First-principles data

Formula  Symmetry  System  Functional  Remark  Highest zone-center phonon [cm⁻¹]
Y3Au2In  P4/mmm  +1% biaxial strain in the (100) plane  HSE06  without LO-TO splitting  166
tetragonal Bi2O2Te  No. 139  under biaxial strain of -0.8% in the (001) plane  r2SCAN  without LO-TO splitting  404
orthorhombic CaS3  No. 41  -  vdW-DF3-opt2  without LO-TO splitting  462
hexagonal TiAs  No. 187  under biaxial strain of -2% in the (0001) plane  HSE12s  without LO-TO splitting  265